With rSCAN, we obtain for In3Nb5 (Cmmm) an average DOS within approximately ±0.2 eV of the Fermi level of 0.584 states/eV per atom. Calculations on CdCs2F6Na (Fm-3m) with rSCAN yield an average DOS within approximately ±0.2 eV of the Fermi level of 0.869 states/eV per atom. Calculations on NVW (P31m) with DFT (PBEsol) yield an average DOS within approximately ±0.2 eV of the Fermi level of 0.720 states/eV per atom, a Hill-averaged shear modulus GH of 158.3 GPa, a VRH-averaged elastic modulus E of 407.8 GPa, an elastic tensor component C11 of 533.9 GPa, an elastic tensor component C12 of 191.0 GPa and an elastic tensor component C13 of 249.3 GPa. With DFT (r2SCAN), we obtain for tetrapalladium sulfide (P-42_1c) (under uniaxial strain of +1% in the [110] direction) an average DOS within approximately ±0.2 eV of the Fermi level of 0.504 states/eV per atom, an elastic strain energy of 0.541 meV/atom and a σ (uniaxial, tension positive) of 1.151 GPa. With DFT (PBEsol), we obtain for Mo2NiPt3 (P-6m2) an average DOS within approximately ±0.2 eV of the Fermi level of 1.018 states/eV per atom, a Hill-averaged shear modulus GH of 79.42 GPa, a VRH-averaged elastic modulus E of 217.3 GPa, an elastic tensor component C11 of 363.4 GPa, an elastic tensor component C12 of 265.6 GPa and an elastic tensor component C13 of 184.2 GPa. Calculations on Sc4As3S (Cmmm) (on the lattice of Sc4As3Se) with LAK yield an average DOS within approximately ±0.2 eV of the Fermi level of 0.242 states/eV per atom. Calculations on IrLaPt (Imma) (lattice fixed to that of LaIrNi) with DFT-LDA yield an average DOS within approximately ±0.2 eV of the Fermi level of 0.595 states/eV per atom. With DFT-LDA, we obtain for AlSi2Y2 (Immm) (under biaxial strain of +1% in the (001) plane, other dimensions fixed) an average DOS within approximately ±0.2 eV of the Fermi level of 0.506 states/eV per atom, an elastic strain energy of 2.658 meV/atom and a mean biaxial stress (tension positive) of 2.168 GPa. Calculations on Ca2ZnNSb (P4/mmm) with hybrid DFT (HSE06) yield an average DOS within approximately ±0.2 eV of the Fermi level of 0.060 states/eV per atom, a Hill-averaged shear modulus GH of 50.08 GPa, a VRH-averaged elastic modulus E of 121.0 GPa, an elastic tensor component C11 of 126.4 GPa, an elastic tensor component C12 of 18.07 GPa and an elastic tensor component C13 of 50.91 GPa. Calculations on InN2Ti4Zn (P-6m2) (under uniaxial strain of -2% in the [1-100] direction) with DFT (PBEsol) yield an average DOS within approximately ±0.2 eV of the Fermi level of 0.478 states/eV per atom, an elastic strain energy of 3.971 meV/atom and a σ (uniaxial, tension positive) of -4.987 GPa. With DFT (r2SCAN), we obtain for NiCo3Si4 (R3) an average DOS within approximately ±0.2 eV of the Fermi level of 0.380 states/eV per atom, a Hill-averaged shear modulus GH of 119.8 GPa, a VRH-averaged elastic modulus E of 307.9 GPa, an elastic tensor component C11 of 408.4 GPa, an elastic tensor component C12 of 157.8 GPa and an elastic tensor component C13 of 152.8 GPa. Calculations on beta-Bi2Pd with DFT (r2SCAN) yield an average DOS within approximately ±0.2 eV of the Fermi level of 0.426 states/eV per atom and a mean Fermi velocity ⟨vF⟩ of 8.385 10⁵ m/s. Calculations on P4W (C2/m) with HISS yield an average DOS within approximately ±0.2 eV of the Fermi level of 0.204 states/eV per atom. With MS0, we obtain for copper disulfide (Pnnm) an average DOS within approximately ±0.2 eV of the Fermi level of 0.436 states/eV per atom. Calculations on Au4Sc3Ti (P4/mmm) with WC yield an average DOS within approximately ±0.2 eV of the Fermi level of 0.862 states/eV per atom, a spin polarization near EF of 10.61 % and a maximum local spin moment of 0.730 Bohr magnetons. With MS0, we obtain for Au2HfZn (Fm-3m) an average DOS within approximately ±0.2 eV of the Fermi level of 0.394 states/eV per atom and a mean Fermi velocity ⟨vF⟩ of 7.686 10⁵ m/s.